According to DFT-PBEsol, orthorhombic TiSiO4 (space group Cmmm) (remark: doubtful) has an average high-frequency dielectric constant of 5.713, an average κL at 300 K of 24.06 W/m·K, an isotopically pure lattice thermal conductivity κ_pure at 300 K, averaged over x, y and z of 24.25 W/m·K and a static refractive index n(0) averaged over directions of 2.390.
According to DFT (LDA), monoclinic HgMg3Te3Se (space group Pm) (remark: doubtful) has an average high-frequency dielectric constant of 7.312 and a static refractive index n(0) averaged over directions of 2.704.